Simulation summary

Compound, Symmetry, Theory, B0 [GPa]
monoclinic Ba2Ag6InAl, C2/m, r²SCAN, 49
Ca2LaScSe4, P2/m, r2SCAN+rVV10, 66
orthorhombic CaY4S6, Cmcm, r²SCAN, 74
MgGaTe3, P21/m, r2SCAN+rVV10, 29
serpentine Ni3Ge2O5(OH)4, P31m, r2SCAN+U+rVV10, 69
orthorhombic TlFeO3, Pnma, r2SCAN+U, 182
orthorhombic KAs, P212121, r2SCAN+rVV10, 20
trigonal Li4P2S6, P-3m1, r²SCAN, 38
trigonal KLaFe(CN)6, P-31c, r²SCAN, 31
tetragonal HfTi2Pd2, I4/mmm, r²SCAN, 148
tetragonal CaHf(AsO4)2, I-4m2, r²SCAN, 153
tetragonal Sc2MgPt9, P4/mmm, r²SCAN, 214
V2CrB6, P6/mmm, r²SCAN, 272
tetragonal Hf7ZrO16, I-4m2, r²SCAN, 200
hexagonal Hf6CuAs2, P-62m, r²SCAN, 141
triclinic Bi3NbO7, P-1, r²SCAN, 84
rhombohedral Mg4Au3Bi, R-3m, r²SCAN, 64
CaLaCo4Ge4, P4/mmm, r²SCAN, 96
C2H10GaN, C2/c, r2SCAN+rVV10, 8
monoclinic Ti2TeSe6, C2/m, r2SCAN+rVV10, 33
hexagonal MnAuZn, P-62m, r²SCAN, 110
tetragonal Ti2NiPtCu2Al2, P-4m2, r²SCAN, 172
stannite-type Cu2MnSnS4, -, r²SCAN, 72
monoclinic Ag2MgP2S6, C2/c, r2SCAN+rVV10, 41